Ti4SnC3 (space group P63/mmc), (10-10) surface | r2SCAN+rVV10 | E_surf: 2.3 J/m2
Cd2HgS3 (33-1) (space group Cc) | r2SCAN+rVV10 | E_surf: 0.5 J/m2
ordered LiTe0.5S1.5 (001) (space group P21/c) | DFT-r2SCAN | E_surf: 0.2 J/m2
Ga2NiSc (010) (space group Cmcm), no spin | DFT-r2SCAN | E_surf: 1.5 J/m2
foordite Nb2SnO6 (100) | DFT-r2SCAN | E_surf: 0.4 J/m2
ThFe2Si2 (space group I4/mmm), (105) surface | DFT-r2SCAN | E_surf: 1.7 J/m2
Ag2C3S3 (100) (space group P-1) | DFT-r2SCAN | E_surf: 0.2 J/m2
PtBa2Te (110) (space group Fm-3m) | DFT-r2SCAN | E_surf: 0.4 J/m2